crystal  space group  system  theory  remark  result
CdSe₀.₅Te₀.₅  P6₃mc  random mixed crystal  r²SCAN+rVV10  -  volume 31.4 Å³ per atom
GaZnAgTe₃  Cm  strontium-for-silver substitution (Sr_Ag), at the chemical potential limit most favorable to the defect  r²SCAN+rVV10 with HSE06 band edges  -  formation energy with Fermi level in mid gap 1.96 eV
W₃Te₂Se₄  P-6m2  selenium antisite on the tellurium site (Se_Te), at the chemical potential limit most favorable to the defect  r²SCAN+rVV10 with HSE06 band edges  Its formation energy is below zero at every Fermi level, so either the crystal takes up this defect in bulk, or a competing phase that would limit it isn't listed  formation energy with Fermi level in mid gap -0.24 eV
In₁.₅Lu₀.₅O₃  Ia-3  random mixed crystal  HSE06  -  calculated band gap 3.28 eV
Lu₆Ge₄O₁₇ (10-1) surface  P2/c  top layer O, then Ge and Lu  r2SCAN  -  filled surface states above valence top 0.59 eV; empty surface states below conduction bottom 0.27 eV; tensile surface stress averaged over directions 0.8 N/m
BaP8  P-1  Ba vacancy  HSE06  further charges may be stable  transition level above valence band (-1/-2) 0.48 eV; transition level below conduction band (-1/-2) 0.96 eV
Sr4BiO6  R-3c  (11-20) surface, ending in half a plane of Sr2Bi2 over 2 O  r2SCAN  -  tensile surface stress averaged over directions 1.7 N/m
LSO (lutetium orthosilicate)  -  lutetium interstitial (Luᵢ)  HSE06  -  transition level above valence band (0/-1) 5.96 eV; transition level below conduction band (0/-1) 0.29 eV